Computed values

Crystal; Space group; Case; Functional; Remark; Result
PtPd2Te3Se3; R3; sheet, 1 layer; r²SCAN+D3(BJ); -; "mean nearest-neighbor separation 2.584 Å; thickness t measured between outermost atomic centres 2.732 Å; unit-cell parameter a 6.625 Å"
Ta4NbV3C8; Pmm2; neutral Ta vacancy (site 2 of 3), 32-atom cell, from the pure elements; r²SCAN+SOC; doubtful: it includes the strain energy of another functional's geometry; E_f 4.42 eV
YCu3Ga2; P63/mmc; Si substituting for Ga, 1 in 12; r²SCAN+D3(BJ)-ATM; -; DOS near EF (about ±0.4 eV) 0.388 states/eV per atom
triclinic NbSe2IBr; P-1; tellurium incorporated on the iodine sublattice (Te_{I}), substituted fraction x = 1/6; HSE06+D3(BJ); -; substitutional energy 1.65 eV
hexagonal Zr6MnSn2; P-62m; -; DFT-r2SCAN; -; "unit-cell parameter a 7.998 Å; c lattice constant 3.492 Å; theoretical density 7.208 g/cc; mean nearest-neighbor separation 2.836 Å; avg. distance from Sn to its 11 NNs 3.130 Å"
monoclinic NbMo5W; Pm; -; v2-sregTM; -; DOS near EF (about ±0.4 eV) 0.535 states/eV per atom
ordered GaTe0.5S0.5; -; 2D sheet; DFT (LDA); -; ionization potential (IP) 5.72 eV
CoPt2O6; P-31m; -; HISS; -; net magnetization 0.56 μB/atom
Sn2TeSe6; -; neutral tin-on-selenium antisite defect (Sn_{Se}) (next to 1 Sn and 2 Te) in a sheet, simulation box of 27 atoms; DFT-r2SCAN; doubtful; conduction band minimum below the vacuum level 4.88 eV
tetragonal MgAuZn2; I4/mmm; -; PET-MAD-S 1.6 (machine-learned potential); -; lowest zone-centre optic mode frequency (negative when imaginary) 102.6 1/cm
monoclinic ZnN6; C2; silicon incorporated on the nitrogen sublattice (Si_{N}) (site 6 of 8), substituted fraction x = 1/48; DFT-PBEsol; -; "cell spin magnetic moment 1 μ_B; max. atomic spin moment ms 0.219 μ_B"
tetragonal MgMo2Si2; P4/mbm; tantalum incorporated on the molybdenum sublattice (Ta_{Mo}), substituted fraction x = 1/12; DFT-PBEsol; -; DOS near EF (about ±0.4 eV) 0.257 states/eV per atom
SnZnCrSe4; Imma; Au substituting for Sn, 1 in 4; DFT-HSE06; -; "DOS near EF (about ±0.4 eV) 0.174 states/eV per atom; spin polarization ratio near the Fermi energy 36.34 %; cell spin magnetic moment 10.99 μ_B; max. atomic spin moment ms 3.114 μ_B"
rhombohedral InGa4NAs4(11-20) surface; R3m; 5.9 Å thick; DFT-PBEsol; -; ionization potential (IP) 5.11 eV
tetragonal Ti2VAu; P4/mmm; cadmium incorporated on the gold sublattice (Cd_{Au}), substituted fraction x = 1/8; HISS; -; DOS near EF (about ±0.4 eV) 0.721 states/eV per atom
tetragonal Hg3STe2; I-4m2; -; DFT-r2SCAN; -; average volume per atom 32.3 Å^3/atom
monoclinic SrGeN2(001) surface; P2_1/c; 5.2 Å thick; DFT (LDA); doubtful: it includes the strain energy of another functional's geometry; γ_surf 1.31 J/m2
In2Ga2NSb3; C2; C substituting for N, 1 in 4; DFT-PBEsol; -; DOS near EF (about ±0.4 eV) 0.298 states/eV per atom
rhombohedral LaOH(11-20) surface; R-3m; 4.0 Å thick; r²SCAN+D4+SOC; -; conduction band minimum below the vacuum level 1.01 eV
tetragonal Sr4PbS5; I4/mmm; -; r²SCAN+rVV10; -; hole effective mass mh* harmonically averaged over directions 0.251 m_e
ZrTiN2; P4mm; -; DFT-HSE06; -; DOS near EF (about ±0.4 eV) 0.323 states/eV per atom
orthorhombic Zr3HfTi2Ge2P; Amm2; -; DFT (LDA); doubtful: it includes the strain energy of another functional's geometry; E_f -0.98 eV/atom
rhombohedral CaLaAsSe(11-20) surface; R3m; 12.8 Å thick; DFT-HSE06; -; γ_surf 0.98 J/m2
HfIr2Zn; Fm-3m; (110) surface, 8.8 Å film; optB86b-vdW; doubtful: it includes the strain energy of another functional's geometry; γ_surf 2.33 J/m2
orthorhombic Ba2SiO4; -; sodium incorporated on the barium sublattice (Na_{Ba}) (20-fold site), substituted fraction x = 1/8; DFT-r2SCAN; -; substitutional energy 5.08 eV
cubic CrIr3; Pm-3m; ruthenium incorporated on the chromium sublattice (Ru_{Cr}), substituted fraction x = 1/8; r²SCAN+rVV10; doubtful; substitutional energy 0.80 eV
β-GaS; P6_3/mmc; antimony incorporated on the gallium sublattice (Sb_{Ga}), substituted fraction x = 1/16; DFT-r2SCAN; doubtful: it includes the strain energy of another functional's geometry; substitutional energy 2.82 eV
TlInF3; I4/mmm; -; SevenNet-l3i5 (machine-learned potential); -; average volume per atom 19.5 Å^3/atom
rhombohedral Pt3Te2(10-11) surface; R32; 14.1 Å thick; SCAN+rVV10; -; work function Φ 4.61 eV
hexagonal CaPt2In; P6_3/mmc; -; rev-vdW-DF2; doubtful: it includes the strain energy of another functional's geometry; E_f -0.70 eV/atom
SrIn2P2; R-3m; -; DFT-r2SCAN; -; "unit-cell parameter a 4.127 Å; c lattice constant 26.88 Å"
hexagonal Mg4Ir2GeSi(11-20) surface; P-6m2; 8.4 Å thick; DFT-PBEsol; -; γ_surf 1.40 J/m2